DFT results

N6Sr [P2_1/m], keeping the BaN6 lattice by HSE => computed direct band gap 5.270 eV
Pb6SSe4Te [P3m1], -1.2% (0001) biaxial strain by HSE => computed direct band gap 0.815 eV, strain energy Es 1.444 meV atom⁻¹, avg. in-plane stress (+ = tension) -0.933 GPa
double perovskite La2NaO6Ta, +2.4% (100) biaxial strain by mTASK (remark: doubtful) => electron effective mass 2.87 m₀
ErTi3N4 [P63/mmc] by GGA-PBEsol => V/N 10.2 Å³/atom
Ba2In2O5 [C2/m] by HSE => strong-absorption edge at α = 10 × 10⁴ cm⁻¹ 4.231 eV, reflectivity R(λ = 589 nm) 10.99 %, 589 nm refractive index 1.992, imaginary refractive index (589 nm) 0.000, 193 nm refractive index 2.297, imaginary refractive index (193 nm) 0.650
orthorhombic CKNS, uniaxial [100] strain of +3% by GGA-PBEsol (remark: doubtful) => directionally averaged hole effective mass (harmonic mean) 1.545 m₀
MoSe2 [Pa-3] by DFT-LDA => net magnetic moment μ 0.32 μB/atom
ordered Zr0.5Ti3.5AuAg [I4mm], +0.75% (001) biaxial strain by BEEF-vdW => DOS within ~0.4 eV of EF 0.828 states/eV per atom
cristobalite-type GeO2 [P4_12_12] by BEEF-vdW => min. optical phonon freq. at Γ (imag. as negative) 65.74 cm^-1
IrNTe [P2_1/c] by r²SCAN => directionally averaged hole effective mass (harmonic mean) 0.643 m₀, polycrystalline shear modulus in the Voigt-Reuss-Hill approximation 105.6 GPa, polycrystalline Young's modulus (Hill) 267.5 GPa, νH 0.267, polycrystalline P-wave velocity 5.290 km/s, isotropic aggregate VS 2.984 km/s
As4BeMgPbSn [C2] by SOGGA11-X => computed direct band gap 2.254 eV
Ge3PbTe4 [R3m], under 1 GPa by HSE => (V − V0)/V0 -3.259 %
ε-FeSi, (110) in-plane biaxial strain of -4.5%, no out-of-plane cell relaxation by mBJ => strong-absorption edge at α = 10 × 10⁴ cm⁻¹ 0.966 eV, reflectivity R(λ = 589 nm) 48.94 %, 589 nm refractive index 4.866, imaginary refractive index (589 nm) 1.926, 193 nm refractive index 2.852, imaginary refractive index (193 nm) 2.088
NpSi2 [C2/c] by rMS-RPBEl => DOS within ~0.4 eV of EF 1.791 states/eV per atom, maximum local spin moment 3.588 μB
CaFeGe2Ir [I-4m2] by GGA-PBEsol => DOS within ~0.2 eV of EF 0.708 states/eV per atom, spin polarisation near the Fermi level -52.87 %, maximum local spin moment 0.889 μB, magnetocrystalline anisotropy energy (positive for an easy axis) -0.178 meV atom⁻¹, volumetric magnetocrystalline anisotropy Kmc (positive for easy axis, negative for easy plane) -1.685 MJ/m³, orbital magnetic moment of the most magnetic element -0.002 μB
NiAgPd2In2 [P3m1], +2% biaxial strain in the (11-20) plane by HISS => V/N 16.5 Å³/atom
C2Ga2MnV3 [P-3m1], P-3m1-type order, 0% pairs of dissimilar atoms by GGA-PBEsol => net magnetic moment μ 0.27 μB/atom
SnSi4C [P3m1], -3% biaxial strain in the (0001) plane, other dimensions held by r²SCAN+rVV10 => mean nearest-neighbor separation 2.154 Å, shortest Sn–neighbor distance in the first coordination shell 2.330 Å, maximum distance from Sn to its first-shell neighbors 2.631 Å
F6SnSr [R-3m] by DFT-LDA (remark: doubtful: the cell is unstable against strain in DFT) => polycrystalline shear modulus in the Voigt-Reuss-Hill approximation 31.41 GPa, polycrystalline Young's modulus (Hill) 84.74 GPa, elastic tensor component C11 135.4 GPa, elastic tensor component C12 77.72 GPa, elastic tensor component C13 54.80 GPa, elastic tensor component C33 201.2 GPa
MgNV3 [Pm-3m] by r²SCAN => DOS within ~0.2 eV of EF 0.773 states/eV per atom, spin polarisation near the Fermi level 4.66 %, polycrystalline shear modulus in the Voigt-Reuss-Hill approximation 47.61 GPa, polycrystalline Young's modulus (Hill) 132.3 GPa, elastic tensor component C11 221.9 GPa, elastic tensor component C12 188.2 GPa
AgCo4 [I4/m], -1.5% (001) biaxial strain by DFT-LDA => computed band gap 0.00 eV
ordered InOCl0.5Br0.5 [Pmm2], keeping the Tl2O2ClBr lattice by HSE06+D3 (remark: doubtful) => directionally averaged hole effective mass (harmonic mean) 2.029 m₀
SnSeO [P3m1] by MACE-MPA-0 (machine-learned potential) (remark: doubtful: it includes the strain energy of another functional's geometry) => E_f -0.82 eV per atom
CoNiSn8 [C222] by PET-OMat-S (machine-learned potential) => compression modulus 53 GPa
C4Cl3CoO4Ge [R3], on the lattice of C4Cl3CoO4Sn by HSE06+D3 => computed direct band gap 4.694 eV
Mg4CuGa [I422] by WC => V/N 18.9 Å³/atom
CGeSi8 [R3m], keeping the SnSi8C lattice by r²SCAN => mean nearest-neighbor separation 2.259 Å, mean Ge-site bond distance (CN = 4) 2.386 Å
wurtzite BeO, uniaxial [1-100] strain of -2.4% by HSE => mean lateral strain ε_lat 0.481 %
HfV2WO10 [P4], at 10 GPa by r²SCAN => computed direct band gap 1.361 eV
AcBa2I2LaO4 [Cm] by HSE03 => computed band gap 4.37 eV
Mn8Sn [I4/mmm] by PET-OMat-S (machine-learned potential) => polycrystalline shear modulus in the Voigt-Reuss-Hill approximation 78.07 GPa, polycrystalline Young's modulus (Hill) 207.0 GPa, elastic tensor component C11 309.2 GPa, elastic tensor component C12 116.6 GPa, elastic tensor component C13 169.1 GPa, elastic tensor component C33 252.5 GPa
Al10TiW [P312], +0.5% (0001) biaxial strain by r²SCAN (remark: doubtful) => V/N 15.6 Å³/atom